Simulation summary

With SCAN, we obtain for La3S4 (I-43d) a magnetic moment of 0.0 Bohr magnetons per atom. Calculations on EuCdGeS4 (Ama2) with rev-vdW-DF2 (remark: in its own antiferromagnetic order) yield a magnetic moment of 0.0 Bohr magnetons per atom. Calculations on PbFeO(BO3) (Pnma) with LAK (remark: in its own antiferromagnetic order) yield a magnetic moment of 0.0 Bohr magnetons per atom. When MnSi (P213) is measured, the saturation moment per atom is 0.2 μB (magnetization measurement). With B3LYP, we obtain for B20 manganese silicide (P2_13) (remark: in its own antiferromagnetic order) a magnetic moment of 0.0 Bohr magnetons per atom. With revPBE+D3, we obtain for brownmillerite-type Sr2Co2O5 (Ima2) a magnetic moment of 0.1 Bohr magnetons per atom. With B3LYP, we obtain for monoclinic copper difluoride (P2_1/c) (remark: in its own antiferromagnetic order) a magnetic moment of 0.0 Bohr magnetons per atom. With optB88-vdW, we obtain for A15 vanadium-gallium (Pm-3n) a magnetic moment of 0.0 Bohr magnetons per atom. Calculations on Cr2GaC (chromium gallium carbide) (P6_3/mmc) with PBEsol (remark: in its own antiferromagnetic order) yield a magnetic moment of 0.0 Bohr magnetons per atom. In experiments on MnNiSb (F-43m), the saturation moment per atom is 1.31 μB (cubic). Calculations on half-Heusler MnNiSb (F-43m) with PBE+U yield a magnetic moment of 1.5 Bohr magnetons per atom. With vdW-DF-cx, we obtain for CrP4 (chromium tetraphosphide) (C2/c) a magnetic moment of 0.0 Bohr magnetons per atom. With vdW-DF-cx, we obtain for Ba2Cu3O4Cl2 (I4/mmm) a magnetic moment of 0.1 Bohr magnetons per atom. With PBE, we obtain for cubic nickelous oxide (remark: in its own antiferromagnetic order) a magnetic moment of 0.0 Bohr magnetons per atom.